Simulation summary

gas-phase reaction Rh(C5Me5)(chd) + H2 → RhH(chd) + C5Me5H, chd: 1,3-cyclohexadiene by PBE0-D3(BJ) (remark: not checked against measurements) => 298 K reaction enthalpy 242.0 kJ mol⁻¹, ΔS_rxn at 298 K and 1 bar 80 J/(mol K)
ligand-exchange pathway from GeCl4 + SiH2Cl2 to GeHCl3 + SiHCl3 in the gas phase by PW6B95-D3(BJ)//ωB97X-D3(BJ) (remark: not checked against measurements) => ΔH_r(T = 298 K) -34.8 kJ mol⁻¹
gas-phase reaction SeH(NEt2) → SeH2 + EtN=CHMe by r²SCAN-D4//PBE0-D3(BJ) (remark: not checked against measurements) => 298 K reaction enthalpy -1.5 kJ mol⁻¹
gas-phase reaction Si(OMe)4 + NH3 → Si(NH2)(OMe)3 + MeOH by ωB97M-V//PBE0-D3(BJ) (remark: not checked against measurements) => 298 K reaction enthalpy 49.0 kJ mol⁻¹, reaction free energy at 298 K and 1 bar 40 kJ mol⁻¹, reaction free energy at 500 K and 1 bar 32 kJ mol⁻¹, reaction free energy at 700 K and 1 bar 24 kJ mol⁻¹
gas-phase reaction cyclo[C(CH(CH3)2)CH2CH2CH(CH3)CH2CH] → cyclo[C(CH(CH3)2)CH2CH2CH(CH3)CHCH] + H by ωB97M-V//PBE0-D3(BJ) (remark: not checked against measurements) => ΔH_r(T = 298 K) 349.3 kJ mol⁻¹
gas-phase reaction ZnH(NHtBu) → Zn + tBuNH2 by r²SCAN-D4//PBE0-D3(BJ) (remark: not checked against measurements) => 298 K reaction enthalpy 22.5 kJ mol⁻¹
the gas-phase reaction MoCpMe(CO)3 + NH3 → MoMe(NH2)(CO)3 + CpH by r²SCAN-D4//PBE0-D3(BJ) (remark: not checked against measurements) => 298 K reaction enthalpy 186.3 kJ mol⁻¹
ligand-exchange pathway from GaF3 + AlCl3 to GaClF2 + AlCl2F in the gas phase by r²SCAN-D4//ωB97X-D3(BJ) (remark: not checked against measurements) => ΔH_r(T = 298 K) -58.1 kJ mol⁻¹
gas-phase reaction Pt(MeCp)Me3 + NH3 → Pt(MeCp)Me2(NH2) + CH4 by ωB97M(2)//PBE0-D3(BJ) (remark: not checked against measurements) => 298 K reaction enthalpy 20.8 kJ mol⁻¹
gas-phase reaction Nb((CH3)3CN)(N(CH3)2)3 → Nb(CH3C(CH3)N)(N(CH3)2)3 + CH3 by PBE0-D3(BJ) (remark: not checked against measurements) => ΔH_r(T = 298 K) 264.0 kJ mol⁻¹, ΔS_rxn (298 K, 1 bar) 183 J/(mol K)
the gas-phase reaction TiI4 + SiH4 → TiHI3 + SiH3I by r²SCAN-D4//PBE0-D3(BJ) (remark: not checked against measurements) => 298 K reaction enthalpy 110.2 kJ mol⁻¹
gas-phase reaction AlH2Br → AlHBr + H by optB88-vdW//PBE0-D3(BJ) (remark: not checked against measurements) => ΔH_r(T = 298 K) 337.1 kJ mol⁻¹
gas-phase reaction Bi(OtBu)3 + HF → BiF(OtBu)2 + tBuOH by ωB97M(2)//PBE0-D3(BJ) (remark: not checked against measurements) => 298 K reaction enthalpy -39.1 kJ mol⁻¹
gas-phase oxidative addition of N2H4 to RhCl(PF3)2 to form Rh(NH2)2Cl(PF3)2 by PW6B95-D3(BJ)//ωB97X-D3(BJ) (remark: the same calculation in ωB97M-V missed its lab check on transition metals' reaction enthalpies; a species has a lower, rearranged form; the path may end in a higher isomer of the product; a species is a high-lying triplet, not what would really form) => ΔH_r(T = 298 K) 0.8 kJ mol⁻¹
gas-phase reaction Si(CH3)3(OC(CF3)(CHC(CF3)(O))) → Si(CH3)3(OH) + CF3CCC(CF3)O by rev-vdW-DF2//PBE0-D3(BJ) (remark: not checked against measurements) => ΔH_r(T = 298 K) 190.2 kJ mol⁻¹
gas-phase reaction AlH2Cl → AlCl + H2 by ωB97M-V//PBE0-D3(BJ) (remark: not checked against measurements) => ΔH_r(T = 298 K) 60.3 kJ mol⁻¹